DFT results

Au-In compound AuIn [Pm-3m, no. 221]; PBE+D3; mean density of states in a window of roughly ±0.2 eV centred on EF 0.436 states/eV per atom; total energy with respect to the P4/mmm structure -4.95 meV atom⁻¹